We ran HISS on the (100) surface of RbSnCl3 (P21/m) (10.9 Å film) and found that its computed energy band gap is 4.50 eV. We ran DFT-r2SCAN on tetragonal Ra2TeH2 (I4/mmm) and found that its enthalpy of formation is -1.13 eV atom⁻¹. We ran DFT-HSE06 on a neutral Se vacancy (next to 1 Al, 1 In and 1 Zn) in rhombohedral Zn3InAlSe6 (R3) (supercell of 33 atoms) and found that its mean radial displacement of the defect's first coordination shell (positive outward) is -0.101 angstrom and its largest displacement of a host atom is 0.851 angstrom. When the (11-20) surface of RaSb2O6 (P-31m) (8.0 Å film) is calculated with DFT-r2SCAN, the electron affinity is 4.39 eV.